DFT results

1. HfO6TeZn in No. 149: DD-r²SCANH with spin-orbit coupling computed E_gap 5.85 eV
2. BrCl2Cu3 in No. 131: HSE06 computed E_gap 2.54 eV
3. cesium tetrafluoroaurate (CsAuF4) in No. 71: HSE06 computed E_gap 4.56 eV
4. Na2SrAs2 in I4/mmm: r²SCAN computed E_gap 0.00 eV